Computed values

Task: estimate the r2SCAN+D3(BJ) result for gallium on the germanium site (GaGe) (site 2 of 2) in a sheet of GeAsSe (site fraction 1/8).
Answer: largest spin moment on one atom 0.058 μB

Task: estimate the PBEsol result for a neutral missing iron atom (VFe) in Heusler Co2FeGe [Fm-3m, cubic] (supercell size: 32 atoms).
Answer: largest spin moment on one atom 2.828 μB

Task: estimate the PBEsol result for FeGa3O6 [R3, rhombohedral].
Answer: largest spin moment on one atom 3.980 μB

Task: estimate the PBE result for the (110) surface of CrTaO4 [I41md] (9.3 Å film).
Answer: largest spin moment on one atom 3.005 μB

Task: estimate the PBEsol result for nitrogen on the oxygen site (NO) (next to 3 Al and 1 Mg) in Al4ZnMgO8 [F-43m, cubic] (12.5% N doping) (remark: doubtful).
Answer: largest spin moment on one atom 0.469 μB

Task: estimate the LDA result for a neutral missing germanium atom (VGe) (site 4 of 4) in Ge4Si [C2/m, monoclinic] (supercell size: 30 atoms).
Answer: largest spin moment on one atom 0.000 μB

Task: estimate the TASK result for YTiAl2O6 [R3].
Answer: largest spin moment on one atom 0.774 μB

Task: estimate the PBE result for KVH3 [Pm-3m].
Answer: largest spin moment on one atom 2.581 μB